Simulation summary

DFT-r2SCAN gives the (010) facet of LiAuS2 (space group C2/m) (12.4 Å film) an E_vac − E_CBM of 4.4 eV.
HSE03 gives BaCaMnTe3 (space group Cmcm) (remark: not the ground state) a calculated largest energy gap near the Fermi level of 1.787 eV, a calculated electronic gap between occupied and empty levels of 1.787 eV and a largest local magnetic moment (spin contribution) of 4.563 Bohr magnetons.
HISS predicts that a (010) film of Co5Pt6Cu (about 11 Å thick ({110} on the underlying tetragonal axes)) (remark: doubtful: the run may have ended in a false, metastable or unconverged electronic or spin state) has a density of states N(E) averaged over approximately E_F ± 0.2 eV of 0.233 states/eV per atom and a spin polarisation near the Fermi level of -16.28 %.
r²SCAN+D3(BJ) gives a 2D sheet of SbSeCl (space group R-3m) (1 layer) (remark: doubtful) an IP of 6.8 eV.
EAM (force field) gives FeCoNi6 (space group Cmcm) a VRH shear modulus G of 75.69 GPa, an isotropic Young's modulus in the Voigt–Reuss–Hill (VRH) scheme of 198.0 GPa, a maximum zone-centre vibrational frequency of the computational cell of 316.7 cm⁻¹, a formation energy referenced to the I4/mmm phases of CoNi3 and FeNi3 of -3.259 meV/atom, a Poisson's ratio from the Hill-averaged bulk and shear moduli of 0.308 and a longitudinal sound velocity v_l (polycrystalline) of 5.562 km s⁻¹.
PET-OMat-S (machine-learned potential) predicts that PtZnCo7 (space group Imm2) has a polycrystalline transverse sound velocity of 2.753 km s⁻¹ and a Θ_D (elastic) of 402.3 K.
DFT-PBEsol gives CdHg2C3N6 (space group C2/m) (remark: doubtful) an average high-frequency dielectric constant of 6.063 and a zero-frequency electronic refractive index (directional average) of 2.462.
PET-OMat-S (machine-learned potential) gives the (11-20) facet of Cd3Hg2Se5 (space group R3m) (8.6 Å film) a specific surface energy of 0.2 J m-2.
r²SCAN-L predicts that Se substituting for Si (6-fold site) in BaSi4O9 (space group P-6c2) (1 in 8) (remark: doubtful: it includes the strain energy of another functional's geometry) has a substitution energy E_sub of 8.0 eV.
DFT-PBEsol gives the (0001) facet of Ta2WCo9 (space group P-3m1) (18.6 Å film) a calculated electronic band gap of 0.0 eV.
r²SCAN+rVV10 gives silver replacing nickel (site 2 of 3) in Co2Pt2Ni3 (space group R3m) (16.7% Ag) a density of states N(E) averaged over approximately E_F ± 0.4 eV of 0.973 states/eV per atom, a spin polarisation near the Fermi level of -68.43 %, a total spin moment m_s of the cell of 12.76 Bohr magnetons and a largest local magnetic moment (spin contribution) of 2.100 Bohr magnetons.
DFT-PBEsol predicts that InAl4N2P3 (space group Cm) has a mean atomic volume of 17 Å³ per atom.
DFT-HSE06 predicts that arsenic replacing selenium in a sheet of beryllium selenide (5.56% As) has a calculated largest energy gap near the Fermi level of 3.424 eV and a calculated electronic gap between occupied and empty levels of 0.000 eV.
vdW-DF2 predicts that the (110) facet of BNbO4 (space group F-43m) (5.4 Å film) has an E_vac − E_CBM of 5.6 eV.
BEEF-vdW predicts that a neutral Al-on-Ag antisite in Ti2AgAl3 (space group P3m1) (24-atom cell) has a density of states N(E) averaged over approximately E_F ± 0.4 eV of 0.723 states/eV per atom.
DFT-r2SCAN gives the (100) facet of gadolinium cuprate (space group I4/mmm) (3.9 Å film) an E_vac − E_CBM of 4.9 eV.
DFT-r2SCAN predicts that YCu3O4 (space group Pm-3n) has a cell parameter a of 5.591 Å.
AM05 gives the (11-20) facet of NiAgF2 (space group R-3m) (8.7 Å film) a net magnetization of 0.5 μB per atom.
DFT (LDA) gives a neutral S vacancy in Se2S (space group P21) (48-atom cell, S-rich) (remark: doubtful: it includes the strain energy of another functional's geometry) a ΔE_f of 1.5 eV.
DFT-HSE06 predicts that niobium replacing tin in cobalt distannide (space group I4/mcm) (1 in 16) has a substitution energy E_sub of 0.1 eV.
DFT-PBEsol gives a neutral missing gallium atom in LaIr2Ga2 (space group I4/mmm) (25-atom cell, from the pure elements) a ΔE_f of 2.9 eV.
mTASK gives a neutral native antimony interstitial in Sc4C2SbP (space group P-6m2) (32-atom cell) a density of states N(E) averaged over approximately E_F ± 0.4 eV of 0.160 states/eV per atom.
DFT-r2SCAN predicts that the (010) facet of IrTe5 (space group C2/m) (10.2 Å film) has a work function of 4.9 eV.
DFT-HSE06 predicts that SrCaSn2Te4 (space group P2/m) has a calculated largest energy gap near the Fermi level of 1.590 eV and a calculated electronic gap between occupied and empty levels of 1.590 eV.
DFT-r2SCAN predicts that hafnium titanate (space group I41md) has a mean atomic volume of 11 Å³ per atom.
r²SCAN+rVV10 predicts that Ta4SeS11 (space group Pm) has a 50th-percentile optical transition energy of 3.263 eV.
DFT-PBEsol predicts that the (100) facet of NdIrSi3 (space group I4mm) (6.3 Å film) has a net magnetization of 0.7 μB per atom.
PET-MAD-S 1.6 (machine-learned potential) predicts that the (110) surface of SrPt2In3 (space group Cmcm) (20.2 Å film) has a specific surface energy of 0.9 J m-2.
DFT-HSE06 predicts that manganese replacing nickel (11-fold site) in dinickel germanide (space group P63/mmc) (1 in 24) (remark: doubtful) has a substitution energy E_sub of 0.9 eV.
SCAN+rVV10 gives CrRh2 (space group P63/mmc) a density of states N(E) averaged over approximately E_F ± 0.2 eV of 0.733 states/eV per atom.
rVV10 predicts that a neutral native sulfur interstitial in TaSn4S7Se3 (space group P3m1) (45-atom cell, from the pure elements) has a ΔE_f of 1.2 eV.
DFT-r2SCAN predicts that FeCo3Ga2 (space group P4/mmm) (remark: doubtful: the cells may be in different spin or electronic states, so their differences needn't come from the stated change) has a net magnetization of 0.8 μB per atom.